Computed values

We ran HSE06 on r2SCAN geometries on a Ga atom (bonded to 4 O; 3.59 Å from the defect) at an O vacancy (charge 0; the missing O was bonded to 3 In and 1 Zn; nearest metals In at 1.9 Å, In at 2.0 Å, In at 2.4 Å, Zn at 2.7 Å and Ga at 3.6 Å) in amorphous In-Ga-Zn oxide (In:Ga:Zn = 4:1:1) (remark: such values missed their lab check; a learned potential made the glass; it may ionize in a larger cell) and found that its NQCC C_Q for Ga-71 is -13.5 MHz.

When a Ga atom (bonded to 4 O; 2.48 Å from the defect) at interstitial H (charge +1; as a hydroxyl; nearest metals Ga at 2.5 Å, Zn at 2.6 Å, In at 2.7 Å, Zn at 2.8 Å and In at 3.0 Å) in amorphous phase of In-Ga-Zn-O with 2:1:1 cation stoichiometry is calculated with LAK on r2SCAN geometries (remark: such values missed their lab check; a learned potential made the glass; includes a lasting rearrangement of the glass), the NQCC C_Q for Ga-71 is 16.9 MHz.

We ran LAK on r2SCAN geometries on a Ga atom (bonded to 5 O; 3.83 Å from the defect) at an O vacancy holding one H (charge +1; as H on metal; the missing O was bonded to 3 In; nearest metals In at 1.9 Å, In at 2.2 Å, In at 2.3 Å, Ga at 2.9 Å and Ga at 3.5 Å) in a-InGaZnO4 cooled at a rate of 3 × 10¹² K/s (remark: such values missed their lab check; a learned potential made the glass) and found that its NQCC C_Q for Ga-71 is 4.9 MHz.

We ran HSE06 on r2SCAN geometries on a Ga atom (bonded to 4 O; 3.73 Å from the defect) at interstitial H (charge -1; as H on metal; nearest metals In at 1.8 Å, In at 2.0 Å, Ga at 2.8 Å, In at 3.0 Å and Ga at 3.7 Å) in amorphous ternary oxide containing indium and gallium in a mole ratio of 3 to 1 (remark: such values missed their lab check; a learned potential made the glass; usually not the lowest form at this charge) and found that its NQCC C_Q for Ga-71 is -15.4 MHz.

When a Ga atom (bonded to 4 O; 3.14 Å from the defect) at an O vacancy holding one H (charge +1; as H on metal; the missing O was bonded to 2 In and 2 Zn; nearest metals Zn at 1.8 Å, In at 2.2 Å, Zn at 2.6 Å, In at 3.1 Å and Ga at 3.1 Å) in amorphous phase of In-Ga-Zn-O with 3:1:1 cation stoichiometry is calculated with LAK on r2SCAN geometries (remark: such values missed their lab check; a learned potential made the glass), the NQCC C_Q for Ga-71 is 8.9 MHz.

We ran LAK on r2SCAN geometries on a Ga atom (bonded to 5 O at 1.84 to 2.11 Å) in amorphous Ga-Zn oxide (Ga:Zn = 5:1) (defect-free, quenched sample 1) (remark: such values missed their lab check; a learned potential made the glass) and found that its NQCC C_Q for Ga-71 is 13.9 MHz.

When a Ga atom (bonded to 4 O; 3.69 Å from the defect) at an O vacancy holding two H (charge 0; as two H on metals; the missing O was bonded to 1 In, 1 Ga and 2 Zn; nearest metals Zn at 2.0 Å, Zn at 2.0 Å, Ga at 2.5 Å, In at 2.8 Å and Zn at 3.1 Å) in amorphous phase of In-Ga-Zn-O with 2:1:2 cation stoichiometry is calculated with LAK on r2SCAN geometries (remark: such values missed their lab check; a learned potential made the glass; includes a lasting rearrangement of the glass), the NQCC C_Q for Ga-71 is -22.2 MHz.

When a Ga atom (bonded to 4 O; 3.94 Å from the defect) at an O vacancy holding one H (charge -1; as H on metal; the missing O was bonded to 1 In and 2 Ga; nearest metals Ga at 1.8 Å, Ga at 2.0 Å, Ga at 2.8 Å, In at 3.0 Å and Zn at 3.3 Å) in amorphous phase of In-Ga-Zn-O with 1:3:2 cation stoichiometry is calculated with HSE06 on r2SCAN geometries (remark: such values missed their lab check; a learned potential made the glass; metals trap two of the electrons, and in HSE06 such forms are almost never as stable as charge +1; includes a lasting rearrangement of the glass), the NQCC C_Q for Ga-71 is 6.6 MHz.

When a Ga atom (bonded to 4 O; 2.67 Å from the defect) at interstitial H (charge -1; as H on metal; nearest metals In at 1.8 Å, Ga at 2.3 Å, Ga at 2.7 Å, Zn at 2.8 Å and Zn at 3.0 Å) in amorphous phase of In-Ga-Zn-O with 4:2:3 cation stoichiometry is calculated with HSE06 on r2SCAN geometries (remark: such values missed their lab check; a learned potential made the glass; usually not the lowest form at this charge), the NQCC C_Q for Ga-71 is -12.1 MHz.

When a Ga atom (bonded to 5 O; 3.32 Å from the defect) at an O vacancy holding one H (charge -1; as H on metal; the missing O was bonded to 3 Ga; nearest metals Ga at 1.1 Å, Ga at 1.6 Å, Ga at 2.5 Å, Ga at 3.1 Å and Ga at 3.4 Å) in amorphous Ga2O3 is calculated with LAK on r2SCAN geometries (remark: such values missed their lab check; a learned potential made the glass; metals trap two of the electrons, and in HSE06 such forms are almost never as stable as charge +1), the NQCC C_Q for Ga-71 is -15.1 MHz.

When a Ga atom (bonded to 4 O; 3.14 Å from the defect) at interstitial H (charge +1; as a hydroxyl; nearest metals Zn at 2.4 Å, Zn at 2.5 Å, Zn at 2.7 Å, Ga at 3.1 Å and Ga at 3.1 Å) in amorphous phase of In-Ga-Zn-O with 1:2:1 cation stoichiometry is calculated with r²SCAN (remark: such values missed their lab check; a learned potential made the glass), the NQCC C_Q for Ga-71 is 35.1 MHz and the quadrupole asymmetry parameter η is 0.28.

We ran r²SCAN on a Ga atom (bonded to 5 O; 3.18 Å from the defect) at an O vacancy (charge +2; the missing O was bonded to 1 In and 2 Ga; nearest metals In at 2.1 Å, Ga at 2.2 Å, Ga at 2.3 Å, Ga at 2.7 Å and Ga at 3.2 Å) in amorphous ternary oxide containing indium and gallium in a mole ratio of 1 to 1 (remark: such values missed their lab check; a learned potential made the glass; includes a lasting rearrangement of the glass) and found that its NQCC C_Q for Ga-71 is 25.8 MHz and its quadrupole asymmetry parameter η is 0.40.

When a Ga atom (bonded to 4 O at 1.82 to 1.88 Å) (the higher in coupling of 2 such) in amorphous phase of In-Ga-Zn-O with 5:1:3 cation stoichiometry (no defects, quench #1) is calculated with HSE06 on r2SCAN geometries (remark: such values missed their lab check; a learned potential made the glass), the NQCC C_Q for Ga-71 is 14.0 MHz.

When a Ga atom (with a share of the trapped electrons; neighbours O at 1.90, 2.01 and 2.06 Å; nearest metal Zn at 2.57 Å; 1.47 Å from the defect) at an O vacancy (charge 0; the missing O was bonded to 1 Ga and 2 Zn; nearest metals Ga at 1.5 Å, Zn at 1.6 Å, Zn at 2.0 Å, Ga at 3.1 Å and Zn at 3.6 Å) in amorphous ternary oxide containing gallium and zinc in a mole ratio of 1 to 2 is calculated with LAK on r2SCAN geometries (remark: such values missed their lab check; a learned potential made the glass), the NQCC C_Q for Ga-71 is -30.9 MHz and the quadrupole asymmetry parameter η is 0.08.

When a Ga atom (bonded to 5 O and 1 H; to 4 O without the defect; 1.87 Å from the defect) at interstitial H (charge -1; as H on metal; nearest metals Zn at 1.6 Å, Ga at 1.9 Å, Zn at 2.3 Å, Ga at 2.8 Å and Ga at 3.0 Å) in amorphous phase of In-Ga-Zn-O with 2:3:1 cation stoichiometry is calculated with HSE06 on r2SCAN geometries (remark: such values missed their lab check; a learned potential made the glass; usually not the lowest form at this charge), the NQCC C_Q for Ga-71 is -19.3 MHz.

We ran LAK on r2SCAN geometries on a Ga atom (bonded to 4 O at 1.83 to 1.97 Å) in amorphous phase of In-Ga-Zn-O with 1:1:2 cation stoichiometry (no defects, quench #5) (remark: such values missed their lab check; a learned potential made the glass) and found that its NQCC C_Q for Ga-71 is 14.9 MHz.

When a Ga atom (with a share of the trapped electrons; neighbours O at 1.87, 1.87 and 1.98 Å; nearest metal Ga at 2.60 Å; 1.51 Å from the defect) at an O vacancy (charge 0; the missing O was bonded to 2 Ga and 1 Zn; nearest metals Ga at 1.5 Å, Ga at 1.7 Å, Zn at 2.2 Å, Ga at 3.2 Å and Ga at 3.3 Å) in amorphous ternary oxide containing gallium and zinc in a mole ratio of 2 to 1 is calculated with LAK on r2SCAN geometries (remark: such values missed their lab check; a learned potential made the glass), the NQCC C_Q for Ga-71 is 18.6 MHz and the quadrupole asymmetry parameter η is 0.81.

When a Ga atom (bonded to 4 O at 1.84 to 1.86 Å) in amorphous phase of In-Ga-Zn-O with 2:2:1 cation stoichiometry (no defects, quench #8) is calculated with HSE06 on r2SCAN geometries (remark: such values missed their lab check; a learned potential made the glass), the NQCC C_Q for Ga-71 is 14.2 MHz.

When a Ga atom (bonded to 5 O; 3.88 Å from the defect) at interstitial H (charge +1; as a hydroxyl; nearest metals Ga at 2.5 Å, In at 2.7 Å, Ga at 2.8 Å, In at 3.1 Å and Ga at 3.2 Å) in amorphous phase of In-Ga-Zn-O with 1:4:1 cation stoichiometry is calculated with HSE06 on r2SCAN geometries (remark: such values missed their lab check; a learned potential made the glass), the NQCC C_Q for Ga-71 is -17.2 MHz.